Simulation summary

Crystal	Symmetry	Case	Theory	Remark	Largest ratio of power factor to scattering time at 300 K with a thermopower of at least 100 μV/K in magnitude [×10¹⁰ W/(m K² s)]	Largest ratio of power factor to scattering time at 600 K with a thermopower of at least 100 μV/K in magnitude [×10¹⁰ W/(m K² s)]
NiSi64	No. 215	electrons as charge carriers	r2SCAN + spin-orbit coupling	The undoped crystal's own electrons and holes change the coefficient by 10 μV/K or more up to 10¹⁸ per cm³ at 600 K and up to 10¹⁹ at 900 K, and the second set's often at heavier doping and lower temperature too. Those values hang on the gap, and on giving electrons and holes the same relaxation time. HSE06 gives these bands a gap of 0.98 eV	6.1	15